compound	space group	case	theory	remark	result
Mg2SnSiN4	I-4	+1.5% uniaxial strain along [100]	DFT (PBE)	-	elastic strain energy 1.058 meV per atom; axial stress under uniaxial loading (tensile positive) 2.111 GPa
HfSnSe3Te	Cm	+1% biaxial strain in the (100) plane	PBE+D3(BJ)	doubtful	elastic strain energy 1.371 meV per atom
CuGaPCl	I2_12_12_1	-1% biaxial strain in the (001) plane	PET-OMAD-S (machine-learned potential)	-	elastic strain energy 1.085 meV per atom; average in-plane stress (σ_xx + σ_yy)/2 (tensile > 0) -0.804 GPa
hafnium tin oxide (HfSnO4)	Cmmm	+1.6% biaxial strain in the (001) plane	DFT (PBEsol)	-	elastic strain energy 6.227 meV per atom; average in-plane stress (σ_xx + σ_yy)/2 (tensile > 0) 5.271 GPa
beta-TaNO	P21/c	-1.2% uniaxial strain along [001]	PET-OMAD-S (machine-learned potential)	-	elastic strain energy 1.981 meV per atom; axial stress under uniaxial loading (tensile positive) -4.878 GPa
CsBa2AsBr2	P-6m2	+1.5% biaxial strain in the (0001) plane, other dimensions held	PET-OMAD-S+D3(BJ) (machine-learned potential)	-	elastic strain energy 3.262 meV per atom; average in-plane stress (σ_xx + σ_yy)/2 (tensile > 0) 0.881 GPa
lanthanum yttrium lutetium oxide (La2Y3LuO9)	Cm	-3% biaxial strain in the (100) plane	SevenNet-0 (machine-learned potential)	-	elastic strain energy 19.45 meV per atom; average in-plane stress (σ_xx + σ_yy)/2 (tensile > 0) -7.037 GPa
Al2PAs	R3m	-0.75% uniaxial strain along [11-20]	GFN1-xTB (tight binding)	-	elastic strain energy 0.350 meV per atom; axial stress under uniaxial loading (tensile positive) -0.704 GPa
hafnium titanium tantalum nitride (HfTiTaN3)	P-3m1	+0.75% biaxial strain in the (0001) plane	DFT-LDA	doubtful	elastic strain energy 1.828 meV per atom
WMo3S4Se4	P3m1	+3% uniaxial strain along [11-20]	PBE+D3(BJ)	-	elastic strain energy 9.457 meV per atom; axial stress under uniaxial loading (tensile positive) 5.343 GPa
w-BN	-	+3% uniaxial strain along [11-20], other dimensions held	PET-OMAD-S (machine-learned potential)	-	elastic strain energy 13.74 meV per atom; axial stress under uniaxial loading (tensile positive) 24.05 GPa
MgCdTe2	I-42d	+1% uniaxial strain along [001]	DFT (PBE)	-	elastic strain energy 0.233 meV per atom; axial stress under uniaxial loading (tensile positive) 0.229 GPa
Mg2SnSiO6	R3	+3% uniaxial strain along [0001], other dimensions held	rigid-ion Morse (force field)	-	elastic strain energy 6.942 meV per atom; axial stress under uniaxial loading (tensile positive) 6.946 GPa
rhodium silicide (RhSi)	P2_1/c	-1.5% biaxial strain in the (100) plane, other dimensions held	PET-OMAD-S (machine-learned potential)	-	elastic strain energy 9.483 meV per atom; average in-plane stress (σ_xx + σ_yy)/2 (tensile > 0) -8.141 GPa
Li2O	Fm-3m	+2.4% biaxial strain in the (001) plane	r²SCAN+D3(BJ)	-	elastic strain energy 6.689 meV per atom; average in-plane stress (σ_xx + σ_yy)/2 (tensile > 0) 5.543 GPa
A-type Y2O3	-	+1% biaxial strain in the (10-10) plane	DFT (PBEsol)	-	elastic strain energy 1.017 meV per atom; average in-plane stress (σ_xx + σ_yy)/2 (tensile > 0) 1.322 GPa
hafnium tantalum niobium carbide (HfTa2Nb2C5)	Imm2	+2% biaxial strain in the (001) plane	PET-OMAD-S (machine-learned potential)	-	elastic strain energy 13.91 meV per atom; average in-plane stress (σ_xx + σ_yy)/2 (tensile > 0) 9.820 GPa
scandium nitride (ScN)	P6_3/mmc	+1.5% biaxial strain in the (0001) plane	DFT-LDA	-	elastic strain energy 6.617 meV per atom; average in-plane stress (σ_xx + σ_yy)/2 (tensile > 0) 5.321 GPa
zirconium titanium oxide (ZrTiO4)	Cmmm	-0.75% uniaxial strain along [001]	DFT-LDA	-	elastic strain energy 0.723 meV per atom; axial stress under uniaxial loading (tensile positive) -2.798 GPa
tungsten molybdenum sulfide (WMo3S8)	Imm2	-1.5% biaxial strain in the (010) plane	PBE+D3(BJ)	-	elastic strain energy 7.563 meV per atom; average in-plane stress (σ_xx + σ_yy)/2 (tensile > 0) -4.546 GPa
Ga8Se5S3	P3m1	-3% biaxial strain in the (0001) plane	PBE+D3(BJ)	doubtful	elastic strain energy 16.71 meV per atom
Ge3SiO8	C2	-1% biaxial strain in the (001) plane	PET-MAD-S 1.6 (machine-learned potential)	-	elastic strain energy 0.481 meV per atom; average in-plane stress (σ_xx + σ_yy)/2 (tensile > 0) -0.524 GPa
NaSi2N3	Cmc21	+1.12% shear strain between [100] and [001]	PBE+D3(BJ)	-	elastic strain energy 0.369 meV per atom; shearing stress 0.996 GPa
CoPt3Ni2	C2/m	+1.5% biaxial strain in the (001) plane	EAM (force field)	-	elastic strain energy 3.790 meV per atom; average in-plane stress (σ_xx + σ_yy)/2 (tensile > 0) 3.139 GPa